{"compound": "α-cristobalite SiO2(101) slab terminated by 4.9 single Si–OH groups per nm² of surface", "system": "etch step (*O)3SiF + MeOH(g) → (*O)2SiF(OCH3) + *OH (MeOH breaking the Si-O back bond), 1.63 nm² slab model", "method": "transition-state theory on rev-vdW-DF2//r2SCAN+rVV10", "remark": "r2SCAN+rVV10 missed its lab check on barriers; a higher saddle may lie on the way", "log10 of the elementary-step rate per free surface site in s⁻¹ from the gas at p = 1 Torr and T = 250 °C": -6.0, "log10 of the elementary-step rate per free surface site in s⁻¹ from the gas at p = 1 Torr and T = 600 °C": -2.8, "log10 k (k in s⁻¹, reaction from the adsorbed state, 25 °C)": -11.8, "log10 k (k in s⁻¹, reaction from the adsorbed state, 250 °C)": -1.5, "log10 k (k in s⁻¹, reaction from the adsorbed state, 600 °C)": 3.9}
{"compound": "otherwise hydrogen-covered InN(0001) surface", "system": "reaction H2(g) + CH3* → H* + CH4(g) (exchange with a surface group; the molecule's H atom bonds to the surface group's C atom, and the rest of the molecule stays on the surface) at a surface In atom, 3/4 ML H, with an H-terminated In neighbour, 1.30 nm² supercell", "method": "transition-state theory on rev-vdW-DF2//r2SCAN+rVV10", "remark": "not checked against measurements", "common logarithm of the barrier-crossing frequency per free site, in s⁻¹, from the gas at 1 Torr and 400 °C": -3.3, "common logarithm of the barrier-crossing frequency per free site, in s⁻¹, from the gas at 1 Torr and 550 °C": -2.1, "common logarithm of the barrier-crossing frequency per free site, in s⁻¹, from the gas at 1 Torr and 700 °C": -1.3}
{"compound": "Cl-covered Si(111)", "system": "reaction GeCl2(g) + Cl* → GeCl3* (insertion in a surface bond) at a surface Si atom, 1.15 nm² cell", "method": "transition-state theory on rev-vdW-DF2//r2SCAN+rVV10", "remark": "not checked against measurements", "common logarithm of the reaction rate in s⁻¹ per open site under 1 Torr of reactant gas at 400 °C": -8.5, "common logarithm of the reaction rate in s⁻¹ per open site under 1 Torr of reactant gas at 600 °C": -6.4, "common logarithm of the reaction rate in s⁻¹ per open site under 1 Torr of reactant gas at 800 °C": -5.0, "common logarithm of the reaction rate in s⁻¹ per open site under 1 Torr of reactant gas at 1000 °C": -4.0, "base-10 logarithm of the forward reaction rate constant (s⁻¹) from the adsorbed complex at 400 °C": 0.4, "base-10 logarithm of the forward reaction rate constant (s⁻¹) from the adsorbed complex at 600 °C": 2.8}
{"compound": "Re (0001) surface, no adsorbates", "system": "etch step CH3Cl(g) → CH3 (on 3 Re) + Cl (on 3 Re) (CH3Cl breaking its C-Cl bond), A = 1.05 nm² per surface cell", "method": "transition-state theory on rev-vdW-DF2//r2SCAN+rVV10", "remark": "not checked against measurements; its electronic state is in doubt", "log10 of the gas-surface reaction rate per open site in s⁻¹ at 1 Torr and 250 °C, gas phase as the initial state": 4.4, "log10 of the gas-surface reaction rate per open site in s⁻¹ at 1 Torr and 600 °C, gas phase as the initial state": 4.2, "log10 of the surface reaction rate constant in s⁻¹ at 25 °C, from the adsorbed state": 6.6, "log10 of the surface reaction rate constant in s⁻¹ at 250 °C, from the adsorbed state": 9.5, "log10 of the surface reaction rate constant in s⁻¹ at 600 °C, from the adsorbed state": 11.2}
{"compound": "Ge(111), with one F on each top Ge atom", "system": "etch step (*Ge)2GeF2 + HF(g) → (*Ge)GeF3 + *GeH (HF breaking the Ge-Ge back bond; once the site has reacted with 1 F2), 1.25 nm² cell", "method": "transition-state theory on RPBE//r2SCAN+rVV10", "remark": "r2SCAN+rVV10 missed its lab check on barriers; an adsorbed atom starts beneath the surface; other bonds change too", "log10 of the elementary-step rate per free surface site in s⁻¹ from the gas at p = 1 Torr and T = 25 °C": -13.8, "log10 of the elementary-step rate per free surface site in s⁻¹ from the gas at p = 1 Torr and T = 250 °C": -6.2, "log10 of the elementary-step rate per free surface site in s⁻¹ from the gas at p = 1 Torr and T = 600 °C": -2.1}
{"compound": "clean Si(001)-(2×1) surface with a nearby Ge atom in the nearest equivalent top site without a bond to the reaction site", "system": "reaction Si2H6(g) → Si2H5* + H* (dissociative adsorption) at the two atoms of one dimer (bare Si and bare Si), lateral cell area of 2.36 nm²", "method": "transition-state theory on HSE06-D3(BJ)//r2SCAN+rVV10", "remark": "r2SCAN+rVV10 missed its lab check on barriers", "common logarithm of the barrier-crossing frequency per free site, in s⁻¹, from the gas at 1 Torr and 600 °C": 4.2, "common logarithm of the barrier-crossing frequency per free site, in s⁻¹, from the gas at 1 Torr and 800 °C": 3.7, "common logarithm of the barrier-crossing frequency per free site, in s⁻¹, from the gas at 1 Torr and 1000 °C": 3.4, "log10 of the surface reaction rate constant in s⁻¹, starting from the adsorbed state, at 400 °C": 9.9, "log10 of the surface reaction rate constant in s⁻¹, starting from the adsorbed state, at 600 °C": 10.2, "log10 of the surface reaction rate constant in s⁻¹, starting from the adsorbed state, at 800 °C": 10.5}
{"compound": "H-passivated 4H-SiC(11-20)", "system": "reaction CH3(g) + H* → CH4(g) (abstraction by a radical) at a surface Si atom, lateral cell area of 1.07 nm²", "method": "transition-state theory on HSE06-D3(BJ)//r2SCAN+rVV10", "remark": "r2SCAN+rVV10 missed its lab check on barriers", "common logarithm of the barrier-crossing frequency per free site, in s⁻¹, from the gas at 1 Torr and 1100 °C": 4.0, "common logarithm of the barrier-crossing frequency per free site, in s⁻¹, from the gas at 1 Torr and 1350 °C": 4.1, "common logarithm of the barrier-crossing frequency per free site, in s⁻¹, from the gas at 1 Torr and 1600 °C": 4.2}